MgTe2O5 [#60], interstitial tellurium
functional: HSE06 hybrid DFT
remark: further charges may be stable
charge-state transition level (4+/2+) referenced to the VBM: 0.54 eV
charge-state transition level (4+/2+) under the CBM: 2.83 eV
charge-state transition level (2+/0) referenced to the VBM: 1.23 eV
charge-state transition level (2+/0) under the CBM: 2.14 eV
charge-state transition level (0/2-) referenced to the VBM: 2.03 eV
charge-state transition level (0/2-) under the CBM: 1.33 eV

Mg2TeSe [I-42d], Se vacancy
functional: r2SCAN+rVV10 with HSE06 band edges
remark: further charges may be stable
charge-state transition level (2+/0) referenced to the VBM: 1.51 eV
charge-state transition level (2+/0) under the CBM: 1.76 eV
charge-state transition level (0/-) referenced to the VBM: 3.05 eV
charge-state transition level (0/-) under the CBM: 0.22 eV

monoclinic HfO2, complex formed by a niobium-on-hafnium substitution and a fluorine-on-oxygen substitution
functional: HSE06 hybrid DFT
charge-state transition level (2+/+) referenced to the VBM: 3.39 eV
charge-state transition level (2+/+) under the CBM: 2.30 eV
charge-state transition level (+/0) referenced to the VBM: 4.09 eV
charge-state transition level (+/0) under the CBM: 1.60 eV

MoS2 [#194], chlorine-on-sulfur substitution
functional: HSE06 hybrid DFT
remark: further charges may be stable; The perfect crystal gains by a distortion that a defect or a carrier set off in another calculation, so it is probably unstable at 0 K, and these numbers are for the undistorted form
charge-state transition level (+/0) referenced to the VBM: 1.00 eV
charge-state transition level (+/0) under the CBM: 0.74 eV

Ba3In2P4 [#15], vacancy on the phosphorus sublattice, at (0.16, 0.09, 0.57), Wyckoff 8f
functional: r2SCAN+rVV10 with HSE06 band edges
charge-state transition level (0/-) referenced to the VBM: 1.05 eV
charge-state transition level (0/-) under the CBM: 0.77 eV

sinoite (Si2ON2), sodium-on-silicon substitution
functional: DD-RSH-CAM
remark: further charges may be stable
charge-state transition level (2-/3-) referenced to the VBM: 4.21 eV
charge-state transition level (2-/3-) under the CBM: 3.92 eV

RuGa2 [#70], germanium-on-gallium substitution
functional: r2SCAN with HSE06 band edges
charge-state transition level (+/0) referenced to the VBM: 0.58 eV
charge-state transition level (+/0) under the CBM: 0.01 eV

alpha-Al2O3 [#167], complex formed by a zirconium-on-aluminum substitution and a nitrogen-on-oxygen substitution
functional: PBE0
charge-state transition level (2+/+) referenced to the VBM: 1.48 eV
charge-state transition level (+/0) referenced to the VBM: 2.51 eV
charge-state transition level (0/-) referenced to the VBM: 7.29 eV
charge-state transition level (-/2-) referenced to the VBM: 8.48 eV